Simulation summary

compound & case & theory & remark & result \\
\hline
amorphous InGaZnO4 (cooled at 3 K/ps) & Ga atom (with a share of the trapped electrons; neighbours O at 1.86, 1.90 and 1.97 Å; nearest metal In at 2.72 Å; 3.58 Å from the defect) at interstitial H (charge -1; as a hydroxyl; nearest metals Ga at 2.6 Å, Ga at 2.6 Å, Zn at 3.1 Å, Zn at 3.1 Å and Zn at 3.2 Å) & HSE06 ΔSCF on r2SCAN geometries & not checked against measurements; a learned potential made the glass; metals trap two of the electrons, and in HSE06 such forms are almost never as stable as charge +1; includes a lasting rearrangement of the glass; without the cell's charged background, about 0.2 eV higher per unit of positive charge & core-level Ga 2p binding-energy shift (relative to its element's mean in the defect-free film) -0.22 eV \\
a-SiO$_2$ slab with 4.1 surface OH per nm² & reaction O-H* + HfCpCl3 → O-HfCl3* + CpH (HfCpCl3 = trichloro(cyclopentadienyl)hafnium), lateral cell area: 1.45 nm² & HSE06-D3(BJ)//r2SCAN+rVV10 & r2SCAN+rVV10 missed its lab check on barriers; one patch of a glass that a learned potential made; the reference surface relaxed to a lower form; the slab has a lower form & transition-state energy (relative to the separated reactants) 0.01 eV \\